Relaxed structures from a DFT study of La on Al's site in Ga3AlP4 (P-43m)

They can include metastable forms and reference structures, such as a clean host or a free molecule. Learned potentials proposed many of the starting structures, and made any amorphous part.

A periodic cell (Al11Ga36LaP48), relaxed in r2SCAN:
96
Lattice="5.4595 10.9189 5.4595 5.4595 5.4595 -10.9189 -5.4595 10.9189 -5.4595" pbc="T T T"
La 0.023 16.331 -16.343
P 1.365 15.012 -12.287
Al 0.011 10.912 -10.919
Ga 2.731 13.642 -10.92
Al -0.005 16.364 -10.916
Ga 2.728 19.108 -10.911
P 4.093 9.553 -9.556
P 1.366 12.28 -9.56
P -1.369 15.001 -9.553
P 4.096 15.002 -9.558
P 1.362 17.733 -9.562
P 4.093 20.477 -9.554
Ga 2.728 10.915 -8.191
Ga 0 13.63 -8.193
Ga 5.457 13.636 -8.189
Ga 2.734 16.369 -8.2
Ga -0.004 19.094 -8.194
Ga 5.453 19.101 -8.196
Ga 2.721 21.822 -8.18
Ga 5.467 8.256 -8.12
Ga 5.448 24.497 -8.119
P 1.375 14.991 -6.85
P 6.792 20.507 -6.85
P 4.101 6.813 -6.83
P 1.369 9.541 -6.83
P 6.829 9.606 -6.771
P -1.366 12.274 -6.819
P 4.091 12.275 -6.824
P 6.824 15.003 -6.829
P 4.102 17.728 -6.834
P 1.357 20.457 -6.824
P 4.076 23.156 -6.775
Al -0.002 5.456 -5.45
Ga 2.727 8.17 -5.462
Al 0.005 10.904 -5.465
Ga 2.725 13.635 -5.462
Ga -2.659 13.716 -5.453
Al 0.031 16.367 -5.501
Al 5.46 16.364 -5.463
Ga 2.744 19.1 -5.474
Ga 8.135 19.161 -5.474
Al 5.418 10.908 -5.429
Ga 8.114 13.568 -5.449
P 1.391 17.698 -4.153
P 1.36 6.82 -4.095
P 4.069 9.531 -4.087
P -1.367 9.553 -4.097
P 6.766 12.237 -4.068
P 1.358 12.273 -4.098
P 4.096 14.998 -4.104
P -1.31 15.065 -4.09
P 6.83 17.732 -4.108
P 4.141 20.451 -4.136
P -3.876 12.517 -3.878
P 9.319 14.777 -3.87
Ga 0.011 19.031 -2.803
Ga 2.796 21.823 -2.795
Ga 2.729 5.455 -2.732
Ga -0.002 8.182 -2.73
Ga -2.671 10.928 -2.673
Ga 2.72 10.909 -2.726
Ga 0.008 13.647 -2.732
Ga 5.446 13.641 -2.716
Ga 2.737 16.362 -2.74
Ga 8.122 16.361 -2.665
Ga 5.47 19.095 -2.74
P 1.584 20.246 -1.596
P 1.364 4.092 -1.368
P -1.366 6.82 -1.367
P 4.097 6.814 -1.37
P 1.361 9.542 -1.366
P 4.088 12.268 -1.358
P 1.364 15.018 -1.368
P -1.361 17.744 -1.362
P 4.142 17.7 -1.388
P -1.327 12.292 -1.327
P 6.782 14.993 -1.316
Al -0.001 5.453 -0.003
Ga 2.73 8.176 -0.005
Al 0.002 10.901 0.001
Al 5.457 10.903 0
Ga 2.724 13.643 -0.009
Ga 8.18 13.634 0.009
Al 0.001 16.374 0
Ga 2.799 19.041 -0.014
P 1.332 12.286 1.328
P 4.07 15.048 1.331
P 1.362 6.817 1.36
P 4.09 9.543 1.363
P 6.814 12.272 1.368
P 1.36 17.751 1.358
Ga 2.733 5.464 2.732
Ga 2.676 10.919 2.675
Ga 5.447 13.702 2.673
Ga 2.725 16.383 2.724
P 3.905 12.47 3.902

A periodic cell (Al11Ga36LaP48, charge -1, atomic moments summing to 0.3 μB), relaxed in r2SCAN:
96
Lattice="5.4595 10.9189 5.4595 5.4595 5.4595 -10.9189 -5.4595 10.9189 -5.4595" pbc="T T T"
Ga 2.794 16.377 -13.569
Ga 2.732 21.832 -13.632
P 4.095 12.276 -12.273
P 1.357 15.007 -12.276
P 4.088 23.2 -12.262
P 4.133 17.749 -12.228
Al -0.009 10.925 -10.894
Al 5.456 10.899 -10.911
Ga 2.731 13.637 -10.914
Al -0.004 16.367 -10.911
Al 5.456 16.36 -10.902
Ga 2.727 19.105 -10.9
Al 5.452 21.831 -10.901
La 5.448 5.558 -10.826
P 1.369 12.283 -9.55
P 6.781 17.744 -9.575
P 4.093 9.54 -9.544
P 6.817 12.272 -9.548
P -1.368 15.011 -9.546
P 4.092 15.003 -9.546
P 1.357 17.74 -9.547
P 4.083 20.478 -9.533
P 6.813 23.207 -9.544
Ga 0.003 8.179 -8.181
Ga 2.73 10.909 -8.18
Ga 0.003 13.635 -8.189
Ga 5.454 13.631 -8.175
Ga 2.733 16.37 -8.184
Ga 8.126 16.371 -8.23
Ga 5.451 19.102 -8.177
Ga 2.71 21.83 -8.161
Ga 8.177 21.835 -8.178
Ga 5.47 8.253 -8.091
Ga 5.439 24.487 -8.11
P 9.324 17.968 -7.039
P 4.088 6.815 -6.814
P 1.356 9.556 -6.815
P -1.365 12.284 -6.819
P 4.087 12.277 -6.808
P 1.367 15.002 -6.833
P 6.813 15.001 -6.809
P 4.096 17.736 -6.812
P 1.352 20.463 -6.807
P 6.77 20.521 -6.823
P 4.061 23.168 -6.752
P 6.821 9.612 -6.746
Ga 2.712 8.172 -5.452
Ga 2.725 13.642 -5.453
Al 0.035 16.383 -5.481
Ga 2.742 19.109 -5.454
Ga 8.115 19.162 -5.462
Ga 2.713 2.721 -5.431
Al -0.015 5.467 -5.437
Al -0.008 10.912 -5.449
Al 5.41 10.911 -5.408
Ga 8.111 13.563 -5.433
Ga -2.645 13.719 -5.448
Al 5.455 16.364 -5.444
P 1.353 6.823 -4.082
P 4.064 9.53 -4.077
P -1.372 9.551 -4.087
P 1.358 12.282 -4.088
P 4.088 15.006 -4.081
P -1.303 15.072 -4.084
P 1.385 17.723 -4.132
P 6.824 17.733 -4.087
P 4.131 20.462 -4.109
P 6.749 12.249 -4.047
P 9.34 14.779 -3.883
P -3.827 12.56 -3.826
Ga 0.001 19.043 -2.763
Ga 2.768 21.812 -2.757
Ga 2.729 5.455 -2.722
Ga -0.005 8.182 -2.718
Ga 5.451 8.179 -2.717
Ga 2.714 10.905 -2.712
Ga 0.002 13.646 -2.717
Ga 5.436 13.646 -2.688
Ga 8.129 16.339 -2.661
Ga 2.729 16.376 -2.722
P 1.51 20.298 -1.514
P 1.366 4.092 -1.36
P 4.092 6.819 -1.355
P 1.36 15.02 -1.354
P 4.131 17.719 -1.368
P 1.354 9.544 -1.349
P 4.079 12.271 -1.34
P 6.772 15.004 -1.294
Ga 2.728 8.175 0.01
Al 5.449 10.905 0.02
Ga 2.715 13.642 0.011
Ga 2.769 19.049 -0.001
P 4.067 15.052 1.341
P 4.085 9.543 1.378
P 6.813 12.276 1.381
Ga 5.447 13.703 2.678

A periodic cell (Al11Ga36LaP48, charge +1, atomic moments summing to 0.6 μB), relaxed in r2SCAN:
96
Lattice="5.4595 10.9189 5.4595 5.4595 5.4595 -10.9189 -5.4595 10.9189 -5.4595" pbc="T T T"
Ga 2.72 10.939 -13.652
P 4.098 12.272 -12.279
P 1.36 14.989 -12.274
P 4.097 23.211 -12.276
P 4.147 17.75 -12.226
Al -0.032 10.94 -10.899
Ga 2.731 13.625 -10.907
Al 5.457 16.342 -10.913
Al 0.007 16.367 -10.911
Ga 2.739 19.106 -10.897
Al 5.454 21.834 -10.918
La 5.393 6.011 -10.792
P 4.108 9.515 -9.57
P 6.817 12.274 -9.556
P -1.363 15.004 -9.551
P 1.365 17.738 -9.557
P 6.767 17.751 -9.607
P 6.814 23.208 -9.561
P 1.367 12.268 -9.544
P 4.088 14.992 -9.549
P 4.087 20.486 -9.546
Ga 8.07 16.307 -8.306
Ga 2.73 10.895 -8.185
Ga 0.006 13.639 -8.186
Ga 5.447 13.626 -8.185
Ga 2.733 16.372 -8.193
Ga -0.003 19.099 -8.192
Ga 5.443 19.104 -8.198
Ga 2.714 21.835 -8.178
Ga 5.446 24.529 -8.166
Ga 5.466 8.275 -8.063
P 4.098 6.802 -6.832
P 1.367 9.539 -6.826
P 6.847 9.624 -6.754
P -1.353 12.263 -6.822
P 4.083 12.268 -6.824
P 1.371 15.007 -6.832
P 6.808 14.994 -6.822
P 4.093 17.741 -6.828
P 1.354 20.463 -6.822
P 6.762 20.535 -6.847
P 4.069 23.197 -6.801
Ga 2.719 2.731 -5.45
Al -0.006 5.488 -5.475
Ga 2.728 8.173 -5.458
Ga 2.724 13.642 -5.459
Ga -2.605 13.728 -5.479
Al 0.041 16.403 -5.477
Al 5.446 16.368 -5.466
Ga 2.735 19.111 -5.463
Ga 8.075 19.179 -5.474
Al 0.012 10.904 -5.449
Al 5.423 10.933 -5.413
Ga 8.15 13.604 -5.45
P 1.37 6.81 -4.091
P -1.355 9.531 -4.097
P 4.074 9.537 -4.085
P 1.362 12.279 -4.092
P 6.787 12.274 -4.068
P 4.087 15.009 -4.097
P -1.303 15.075 -4.074
P 6.82 17.729 -4.103
P 1.375 17.753 -4.101
P 4.097 20.471 -4.097
P 9.467 14.903 -4.024
P -3.676 12.613 -3.698
Ga 2.734 5.441 -2.729
Ga 0.01 8.168 -2.726
Ga 2.72 10.911 -2.722
Ga 0.015 13.644 -2.719
Ga 5.44 13.652 -2.715
Ga 8.156 16.333 -2.709
Ga 2.731 16.382 -2.735
Ga 0.008 19.105 -2.729
Ga 5.458 19.107 -2.734
Ga 2.728 21.81 -2.728
Ga -2.608 10.841 -2.609
P 1.352 4.066 -1.356
P 4.094 6.81 -1.37
P 1.363 9.536 -1.366
P 4.082 12.278 -1.358
P 1.364 15.025 -1.369
P 4.096 17.751 -1.376
P 1.373 20.456 -1.381
P 6.794 15.009 -1.338
Al 0.001 5.451 0.002
Ga 2.728 8.167 -0.008
Al 5.448 10.91 -0.005
Ga 2.715 13.646 -0.012
Ga 2.722 19.104 -0.015
P 4.064 15.068 1.319
P 4.09 9.535 1.352
P 6.819 12.269 1.361
Ga 5.464 13.715 2.623
Ga 2.739 5.482 2.736
P 3.743 12.551 3.731

A periodic cell (Al5Ga18LaP24), relaxed in r2SCAN with forces of up to 0.29 eV/Å left:
48
Lattice="-5.4595 -5.4595 5.4595 -5.4595 5.4595 5.4595 -5.4595 0 -10.9189" pbc="T T T"
P -6.84 1.325 -6.9
Ga -8.084 -2.697 -5.476
Al -5.456 0.006 -5.533
Ga -8.235 2.713 -5.51
P -6.746 -1.334 -4.119
P -9.543 1.303 -4.117
P -9.226 -3.885 -3.859
Ga -2.81 -0.063 -2.865
Ga -8.162 -0.031 -2.763
Ga -5.459 2.691 -2.785
Ga -10.852 -2.672 -2.661
Ga -13.694 -0.072 -2.682
Ga -10.899 2.577 -2.677
P -4.083 -1.39 -1.379
P -6.816 1.357 -1.417
P -9.562 4.051 -1.396
P -9.527 -1.317 -1.322
P -12.279 1.267 -1.314
Al -5.447 0.02 -0.066
Ga -8.164 -2.736 -0.025
Ga -8.201 2.679 -0.036
Al -10.919 -0.03 0.063
La -0.467 0.43 0.434
P -9.579 -4.1 1.265
P -12.293 -1.423 1.347
P -6.802 -1.32 1.276
P -4.067 1.333 1.329
P -6.843 4.021 1.329
P -9.549 1.351 1.368
Ga -5.452 -2.696 2.605
Ga -8.177 -0.032 2.691
Ga -10.909 2.711 2.722
Ga -5.446 2.713 2.74
Ga -13.561 -0.058 2.787
Ga -2.828 -0.122 2.779
P -7.071 -3.901 3.72
P -9.622 -1.335 4.035
P -4.164 -1.438 4.148
P -6.826 1.306 4.068
P -12.241 1.351 4.124
P -4.181 4.097 4.147
Ga -8.274 -2.683 5.353
Ga -8.259 2.59 5.422
Al -10.956 -0.041 5.474
Al -5.505 -0.037 5.484
P -6.85 -1.43 6.821
P -9.59 1.266 6.823
P -7.052 3.718 7.036

A periodic cell (Al11Ga36LaP48), relaxed in r2SCAN:
96
Lattice="5.4595 10.9189 5.4595 5.4595 5.4595 -10.9189 -5.4595 10.9189 -5.4595" pbc="T T T"
P 1.369 14.995 -12.286
P 4.09 23.197 -12.277
P 4.138 17.746 -12.234
Al -0.04 10.907 -10.855
Ga 2.736 13.63 -10.915
Al 0.005 16.354 -10.92
Al 5.454 16.355 -10.912
Ga 2.734 19.099 -10.903
Al 5.449 21.83 -10.91
La 5.064 5.819 -10.505
P 4.111 9.504 -9.574
P 1.376 12.268 -9.55
P 6.816 12.268 -9.558
P -1.364 15.001 -9.553
P 1.357 17.733 -9.557
P 6.764 17.747 -9.589
P 6.818 23.199 -9.556
P 4.088 15 -9.549
P 4.078 20.479 -9.542
Ga 2.739 10.887 -8.194
Ga 0.015 13.637 -8.187
Ga 5.451 13.627 -8.189
Ga 2.728 16.372 -8.188
Ga -0.006 19.096 -8.187
Ga 5.437 19.102 -8.188
Ga 2.706 21.825 -8.169
Ga 8.171 21.843 -8.184
Ga 5.54 8.248 -8.116
Ga 5.461 24.453 -8.097
P 4.116 6.784 -6.864
P 1.367 9.536 -6.831
P 6.841 9.611 -6.758
P -1.35 12.277 -6.829
P 4.086 12.264 -6.824
P 1.365 15.017 -6.821
P 6.813 14.995 -6.825
P 4.088 17.737 -6.815
P 1.348 20.459 -6.813
P 6.748 20.528 -6.83
P 4.06 23.146 -6.748
Ga 2.723 8.15 -5.484
Al 0.002 10.906 -5.458
Ga 8.085 13.527 -5.462
Ga 2.723 13.64 -5.462
Ga -2.618 13.728 -5.472
Al 0.042 16.419 -5.453
Al 5.45 16.358 -5.461
Ga 8.112 19.162 -5.535
Al 5.399 10.894 -5.422
Ga 2.733 19.112 -5.447
P 1.361 6.809 -4.103
P -1.358 9.54 -4.093
P 4.056 9.508 -4.093
P 6.733 12.224 -4.057
P 1.36 12.275 -4.097
P 4.081 15.009 -4.091
P -1.296 15.077 -4.087
P 6.847 17.71 -4.113
P 1.369 17.778 -4.076
P 4.079 20.459 -4.056
P -3.757 12.516 -3.869
P 9.291 14.653 -3.841
Ga 2.736 5.455 -2.733
Ga 0.005 8.174 -2.732
Ga -2.637 10.896 -2.654
Ga 2.713 10.9 -2.727
Ga 0.006 13.645 -2.726
Ga 5.422 13.639 -2.707
Ga 8.101 16.285 -2.651
Ga -2.718 16.384 -2.731
Ga 2.721 16.385 -2.729
Ga 0.009 19.141 -2.688
Ga 5.466 19.09 -2.735
Ga 2.694 21.813 -2.682
P 1.374 4.084 -1.375
P -1.361 6.809 -1.363
P 4.097 6.814 -1.365
P 1.356 9.537 -1.361
P 4.071 12.263 -1.353
P 1.359 15.019 -1.364
P 4.074 17.768 -1.376
P 6.737 14.995 -1.287
P 1.305 20.525 -1.307
Al 0.006 5.437 -0.007
Ga 2.728 8.171 -0.002
Al 5.443 10.905 0.01
Ga 2.709 13.64 -0.001
Ga 8.17 13.635 0.023
Al 5.401 16.421 0.005
Ga 2.693 19.141 -0.017
P 4.053 15.063 1.326
P 4.078 9.537 1.364
P 6.814 12.267 1.372
Ga 2.647 10.895 2.644
Ga 5.462 13.722 2.635
P 3.868 12.499 3.777

A periodic cell (Al5Ga18LaP24), relaxed in r2SCAN with forces of up to 0.15 eV/Å left:
48
Lattice="-5.4595 -5.4595 5.4595 -5.4595 5.4595 5.4595 -5.4595 0 -10.9189" pbc="T T T"
P -6.818 1.294 -6.858
Al -5.453 -0.023 -5.501
Ga -8.158 2.625 -5.458
Ga -8.131 -2.685 -5.434
P -4.151 1.363 -4.157
P -6.779 -1.336 -4.085
P -9.57 1.318 -4.09
P -9.311 -3.869 -3.811
Ga -2.83 -0.039 -2.817
Ga -8.204 -0.027 -2.729
Ga -10.941 2.643 -2.69
Ga -5.483 2.711 -2.745
Ga -10.929 -2.682 -2.648
P -4.103 -1.401 -1.369
P -6.846 1.361 -1.392
P -9.562 4.042 -1.366
P -6.816 -4.093 -1.309
P -9.578 -1.319 -1.307
P -12.317 1.307 -1.322
Al -5.481 -0.009 -0.073
Ga -8.213 -2.728 -0.001
Ga -8.209 2.687 0.002
Al -10.948 -0.004 0.057
P -6.851 -1.313 1.301
P -4.11 1.294 1.304
P -12.314 -1.398 1.367
P -9.577 1.353 1.387
P -6.852 4.053 1.363
Ga -5.503 -2.672 2.647
Ga -2.785 -0.058 2.737
Ga -8.216 -0.024 2.733
Ga -5.483 2.628 2.666
Ga -10.933 2.707 2.742
Ga -13.598 -0.038 2.812
P -7.144 -3.846 3.801
P -3.947 3.836 3.922
P -4.132 -1.409 4.113
P -9.644 -1.328 4.089
P -6.846 1.323 4.089
La -5.449 -5.284 5.401
Ga -8.298 -2.677 5.447
Al -10.963 -0.005 5.5
Al -5.472 -0.026 5.45
Ga -8.245 2.643 5.465
P -6.812 -1.408 6.79
P -9.596 1.309 6.865
P -6.968 3.893 6.95
Ga -8.161 -0.065 8.162

A periodic cell (Al11Ga36LaP48), relaxed in r2SCAN with forces of up to 0.12 eV/Å left:
96
Lattice="5.4595 10.9189 5.4595 5.4595 5.4595 -10.9189 -5.4595 10.9189 -5.4595" pbc="T T T"
P 1.36 15.018 -12.298
Al 0.026 10.907 -10.933
Ga 2.728 13.649 -10.925
Al -0.003 16.384 -10.93
Ga 2.729 19.11 -10.92
P 4.085 9.561 -9.556
P 1.365 12.283 -9.571
P -1.369 15.022 -9.567
P 4.095 15.011 -9.563
P 1.361 17.747 -9.563
P 4.091 20.477 -9.556
Ga 0.007 8.187 -8.195
Ga 2.726 10.926 -8.194
Ga 0.001 13.645 -8.216
Ga 5.457 13.643 -8.192
Ga 2.734 16.377 -8.203
Ga 5.459 19.105 -8.2
Ga 2.724 21.834 -8.188
Ga 5.459 8.255 -8.136
Ga 5.437 24.498 -8.121
P 1.372 14.996 -6.859
P 6.809 20.5 -6.857
P 4.084 6.834 -6.828
P 1.358 9.562 -6.832
P 6.826 9.602 -6.784
P -1.365 12.291 -6.841
P 4.093 12.28 -6.826
P 6.825 15.01 -6.832
P 4.104 17.738 -6.838
P 1.364 20.469 -6.828
P 4.081 23.153 -6.773
Ga 2.708 8.187 -5.46
Al -0.007 10.924 -5.469
Ga 2.731 13.647 -5.47
Ga 8.103 13.565 -5.451
Ga -2.669 13.717 -5.465
Al 0.028 16.368 -5.509
Al 5.463 16.374 -5.466
Ga 2.747 19.11 -5.476
Ga 8.152 19.153 -5.478
Al -0.006 5.449 -5.44
Al 5.417 10.904 -5.439
P 1.393 17.696 -4.166
P 4.158 20.458 -4.15
P 1.353 6.824 -4.098
P 4.066 9.537 -4.093
P -1.372 9.557 -4.104
P 6.756 12.235 -4.075
P 1.361 12.288 -4.104
P 4.098 15.009 -4.104
P -1.315 15.065 -4.101
P 6.824 17.748 -4.106
P -3.91 12.509 -3.919
P 9.267 14.763 -3.835
Ga 0.012 19.025 -2.819
Ga 2.809 21.84 -2.826
Ga 2.729 5.467 -2.737
Ga -0.002 8.19 -2.732
Ga 5.456 8.189 -2.733
Ga -2.681 10.942 -2.687
Ga 2.722 10.919 -2.731
Ga 5.448 13.65 -2.72
Ga 0.004 13.654 -2.737
Ga 2.738 16.372 -2.74
Ga 8.101 16.383 -2.653
P 1.631 20.224 -1.657
P 1.369 4.103 -1.379
P -1.367 6.827 -1.37
P 4.097 6.823 -1.373
P 1.362 9.552 -1.369
P 4.087 12.28 -1.362
P 1.368 15.018 -1.373
P -1.361 17.748 -1.366
P 4.154 17.693 -1.387
P -1.329 12.293 -1.337
P 6.775 14.998 -1.309
Al -0.003 5.454 -0.008
Ga 2.731 8.184 -0.006
Al 0.004 10.907 -0.001
Al 5.459 10.913 -0.003
Ga 2.724 13.646 -0.005
Ga 8.188 13.645 0
Al 0 16.376 -0.005
Ga 2.806 19.038 -0.028
La 0.049 21.67 0.044
P 1.339 12.286 1.334
P 4.069 15.042 1.342
P 1.361 6.823 1.355
P 4.093 9.55 1.361
P 6.819 12.287 1.356
P 1.358 17.761 1.35
Ga 2.731 5.465 2.726
Ga 2.692 10.932 2.687
Ga 5.452 13.696 2.683
Ga 2.726 16.388 2.72
P 3.964 12.436 3.95

A periodic cell (Al5Ga18LaP24, charge -1, atomic moments summing to 0.3 μB), relaxed in r2SCAN with forces of up to 0.14 eV/Å left:
48
Lattice="-5.4595 -5.4595 5.4595 -5.4595 5.4595 5.4595 -5.4595 0 -10.9189" pbc="T T T"
P -6.802 1.319 -6.865
Ga -8.115 -2.672 -5.458
Al -5.425 0.01 -5.498
Ga -8.147 2.663 -5.471
La -10.943 -5.339 -5.41
P -6.763 -1.305 -4.103
P -9.558 1.357 -4.102
P -12.466 3.866 -3.909
P -9.285 -3.856 -3.832
Ga -13.591 -0.024 -2.766
Ga -2.808 -0.014 -2.827
Ga -10.91 -2.669 -2.667
Ga -5.46 -2.707 -2.724
Ga -8.187 -0.005 -2.743
Ga -10.918 2.642 -2.666
P -4.08 -1.368 -1.374
P -6.83 1.382 -1.4
P -9.548 4.077 -1.37
P -6.786 -4.065 -1.309
P -9.559 -1.293 -1.318
P -12.292 1.304 -1.305
Al -5.464 0.015 -0.078
Ga -8.186 -2.685 -0.006
Ga -8.19 2.725 -0.006
Al -10.914 0.009 0.079
P -9.582 -4.062 1.302
P -6.82 -1.291 1.31
P -4.087 1.315 1.309
P -12.298 -1.373 1.37
P -9.547 1.383 1.391
P -6.837 4.074 1.362
Ga -10.916 -2.711 2.715
Ga -5.467 -2.668 2.659
Ga -8.19 -0.005 2.734
Ga -5.46 2.659 2.674
Ga -13.563 -0.014 2.822
Ga -2.795 -0.026 2.764
P -7.069 -3.874 3.834
P -3.949 3.916 3.934
P -4.133 -1.389 4.131
P -9.611 -1.308 4.092
P -6.823 1.356 4.094
Ga -8.257 -2.676 5.44
Al -10.952 0 5.494
Al -5.463 0.005 5.458
Ga -8.248 2.648 5.459
P -6.79 -1.393 6.782
P -9.587 1.31 6.862

A periodic cell (Al5Ga18LaP24, charge -1, atomic moments summing to 0.3 μB), relaxed in r2SCAN with forces of up to 0.19 eV/Å left:
48
Lattice="-5.4595 -5.4595 5.4595 -5.4595 5.4595 5.4595 -5.4595 0 -10.9189" pbc="T T T"
P -6.753 1.302 -6.853
P -9.568 -1.37 -6.794
Al -10.901 0.011 -5.471
Al -5.382 0.01 -5.466
Ga -8.108 2.633 -5.478
Ga -8.102 -2.63 -5.448
P -12.229 -1.369 -4.146
P -6.746 -1.284 -4.088
P -9.553 1.372 -4.099
P -9.251 -3.776 -3.795
Ga -13.571 -0.01 -2.793
Ga -2.765 0.005 -2.764
Ga -5.466 -2.712 -2.717
Ga -10.916 -2.644 -2.658
Ga -8.192 0.001 -2.727
Ga -10.947 2.674 -2.688
Ga -5.468 2.737 -2.722
P -4.089 -1.374 -1.376
P -6.827 1.363 -1.367
P -9.541 4.079 -1.372
P -6.769 -4.073 -1.283
P -9.554 -1.293 -1.291
P -12.299 1.329 -1.308
Ga -8.179 -2.689 0.018
Al -5.461 -0.023 -0.044
Ga -8.196 2.719 0.001
La -16.102 -0.073 0.117
Al -10.921 0.019 0.073
P -9.552 -4.058 1.348
P -4.095 1.309 1.307
P -12.303 -1.364 1.376
P -6.817 -1.326 1.362
P -9.556 1.38 1.397
P -6.846 4.08 1.364
Ga -5.479 -2.713 2.73
Ga -8.198 -0.006 2.742
Ga -5.484 2.64 2.652
Ga -13.562 0.018 2.833
Ga -2.782 -0.005 2.758
P -3.83 3.799 3.804
P -6.946 -4.001 4.003
P -9.589 -1.337 4.104
P -6.831 1.354 4.102
Ga -8.224 -2.703 5.453
Al -10.926 -0.018 5.509
Ga -8.266 2.65 5.462
P -9.586 1.317 6.874
P -7.037 3.896 6.983

A periodic cell (Al11Ga36LaP48, charge +1, atomic moments summing to 0.5 μB), relaxed in r2SCAN:
96
Lattice="5.4595 10.9189 5.4595 5.4595 5.4595 -10.9189 -5.4595 10.9189 -5.4595" pbc="T T T"
Ga 2.722 10.941 -13.654
Ga 2.85 16.303 -13.526
P 1.362 14.991 -12.272
P 4.148 17.753 -12.228
La 5.482 6.015 -10.877
Al -0.025 10.946 -10.912
Ga 2.732 13.628 -10.906
Al 0.007 16.369 -10.91
Ga 2.739 19.108 -10.9
P 4.108 9.522 -9.567
P -1.364 15.004 -9.552
P 4.091 14.998 -9.551
P 1.365 17.741 -9.557
P 1.367 12.27 -9.547
P 4.09 20.486 -9.55
Ga 2.731 10.9 -8.184
Ga 0.005 13.64 -8.188
Ga 5.449 13.63 -8.187
Ga 2.734 16.374 -8.195
Ga 5.445 19.105 -8.2
Ga 2.719 21.84 -8.183
Ga 5.446 24.549 -8.182
Ga 5.452 8.276 -8.059
P 6.769 20.533 -6.85
P 4.094 6.805 -6.822
P 1.367 9.544 -6.825
P 6.847 9.625 -6.757
P -1.36 12.267 -6.822
P 4.086 12.271 -6.824
P 1.373 15.006 -6.837
P 6.81 14.998 -6.826
P 4.097 17.741 -6.83
P 1.358 20.468 -6.826
P 4.077 23.206 -6.813
Al 0.005 5.488 -5.483
Ga 2.729 8.18 -5.455
Al 0.01 10.908 -5.451
Ga 2.725 13.643 -5.46
Ga 8.169 13.628 -5.451
Ga -2.605 13.735 -5.467
Al 0.044 16.401 -5.483
Al 5.449 16.37 -5.467
Ga 2.738 19.113 -5.469
Ga 8.08 19.18 -5.464
Al 5.432 10.942 -5.414
P 1.37 6.813 -4.091
P -1.357 9.535 -4.098
P 4.079 9.545 -4.087
P 1.362 12.28 -4.094
P 6.804 12.287 -4.077
P 4.091 15.009 -4.1
P 9.5 14.951 -4.053
P -1.299 15.08 -4.072
P 1.381 17.749 -4.111
P 6.818 17.733 -4.102
P 4.107 20.473 -4.11
P -3.684 12.62 -3.684
Ga 2.734 5.442 -2.73
Ga 0.009 8.171 -2.727
Ga 5.457 8.184 -2.734
Ga 2.723 10.914 -2.723
Ga 0.017 13.645 -2.72
Ga 5.447 13.653 -2.72
Ga 8.169 16.344 -2.72
Ga 2.734 16.38 -2.739
Ga 0.008 19.093 -2.745
Ga 5.46 19.11 -2.736
Ga 2.739 21.806 -2.743
P 1.35 4.064 -1.355
P -1.361 6.816 -1.361
P 4.096 6.81 -1.372
P 1.365 9.538 -1.369
P 4.087 12.282 -1.361
P 1.366 15.027 -1.371
P 4.104 17.747 -1.381
P -1.36 17.756 -1.36
P 1.402 20.42 -1.412
P 6.805 15.013 -1.35
Al 0.001 5.453 0.002
Ga 2.73 8.168 -0.011
Al 0.001 10.886 0.003
Al 5.451 10.912 -0.008
Ga 2.719 13.649 -0.015
Ga 8.182 13.651 0.002
Al -0.003 16.378 -0.002
Ga 2.734 19.093 -0.014
P 4.092 9.536 1.349
P 1.312 12.294 1.308
P 4.067 15.075 1.313
P 1.36 6.818 1.361
P 6.82 12.272 1.36
P 1.356 17.751 1.356
Ga 2.612 10.851 2.611
Ga 5.456 13.719 2.619
Ga 2.737 5.485 2.737
P 3.737 12.556 3.736

A periodic cell (Al5Ga18LaP24), relaxed in r2SCAN:
48
Lattice="-5.4595 -5.4595 5.4595 -5.4595 5.4595 5.4595 -5.4595 0 -10.9189" pbc="T T T"
P -6.788 1.319 -6.862
La -10.887 -5.387 -5.451
Al -10.914 0.002 -5.459
Al -5.424 0.012 -5.49
Ga -8.131 2.654 -5.47
Ga -8.112 -2.65 -5.442
P -6.757 -1.304 -4.088
P -9.552 1.358 -4.092
P -9.306 -3.841 -3.841
Ga -13.597 -0.028 -2.764
Ga -2.799 -0.001 -2.794
Ga -10.91 -2.653 -2.66
Ga -5.459 -2.727 -2.721
Ga -8.184 0.003 -2.731
Ga -10.925 2.656 -2.665
P -4.09 -1.379 -1.366
P -6.83 1.383 -1.382
P -9.545 4.082 -1.371
P -6.785 -4.07 -1.297
P -9.558 -1.295 -1.312
P -12.298 1.32 -1.305
Al -5.463 0.007 -0.058
Ga -8.191 -2.697 -0.001
Ga -8.196 2.719 0.004
Al -10.93 0.005 0.064
P -9.577 -4.062 1.319
P -6.825 -1.307 1.32
P -4.085 1.312 1.312
P -12.304 -1.375 1.377
P -9.562 1.376 1.383
P -6.84 4.074 1.373
Ga -10.926 -2.724 2.724
Ga -5.478 -2.672 2.667
Ga -8.201 -0.003 2.726
Ga -5.465 2.647 2.664
Ga -13.579 0.012 2.81
Ga -2.777 -0.035 2.759
P -7.052 -3.882 3.87
P -3.907 3.855 3.892
P -4.124 -1.38 4.121
P -9.604 -1.321 4.09
P -6.832 1.346 4.087
Ga -8.257 -2.671 5.447
Al -10.941 -0.01 5.499
Ga -8.246 2.653 5.461
P -6.796 -1.374 6.792
P -9.588 1.317 6.857
P -7.007 3.864 7.006
